crystal  symmetry  case  method  result
trigonal La₂Pd₆B(0001) slab  P3̄m1, trigonal  21.2 Å thin film  HSE12s  work function 3.8 eV
orthorhombic LaSeCl(100) slab  Pnma, orthorhombic  18.8 Å thin film  r2SCAN  surface energy σ 0.7 J m-2
tetragonal AgSn(100) slab  I4/m, tetragonal  10.6 Å thin film  r2SCAN  work function 4.3 eV
orthorhombic RbSrCl₃(001) slab  Pnma, orthorhombic  11.4 Å thin film  r2SCAN+SOC  electron affinity χ 1.7 eV